Calculated properties

21R-SiC
functional: DFT-PBEsol
conduction-band effective mass: 0.50 mₑ
experiment: SiC (α, P63mc): electron mass = 0.6 m_e (averaged effective mass)

Rh3GaGe2 (P6/mmm)
functional: DFT-PBEsol
elastic constant C33: 321.8 GPa
elastic constant C44: 75.88 GPa
Poisson's ratio (Voigt–Reuss–Hill average): 0.295
longitudinal sound speed in the polycrystalline material: 5.650 km/s
aggregate shear-wave velocity VS: 3.047 km/s
Debye temperature (elastic): 399.1 K

C2F3N (Cmc21), at 3 GPa
functional: mBEEF
theoretical smallest direct gap: 7.491 eV

Cs2KYBr6 (P4/mmm), P4/mmm order with 67% unlike pairs
functional: SevenNet-0+D3(BJ) (machine-learned potential)
volume per atom: 40.4 Å^3/atom

NpPt (Cmcm), +1% biaxial strain in the (001) plane
functional: DFT-PBEsol
remark: without LO-TO splitting
highest optical phonon frequency at Γ: 129 cm^-1

tetragonal Zn₄AuPt₃ (P4/mmm), uniaxial strain ε = +1.5% along [100]
functional: DFT-r2SCAN
mean density of states in a window of roughly ±0.2 eV centred on EF: 0.227 states/eV per atom
ΔE vs. the undeformed cell: 1.353 meV atom⁻¹
σ_uniaxial (tensile > 0): 2.074 GPa

tetragonal Pt₉Zr₂Mg (P4/mmm), -1% isotropic strain within the (110) plane
functional: PET-MAD-S 1.6 (machine-learned potential)
volume per atom: 15.8 Å^3/atom

KIBr6 (P-1)
functional: DFT-PBEsol
volume per atom: 36.1 Å^3/atom